First-principles data

C on Si's site next to vanadium (V, which isn't a vacancy) on Si's site in 4H-SiC in P63mc (4H polytype, charge -1, C1 symmetry) was studied in RPBE at r²SCAN's lattice (remark: the defect has a further local mode, which wasn't calculated), where its mean C–C distance (defect C to 2 neighbours, 96-site cell, 1 k-point) equals 1.630 Å.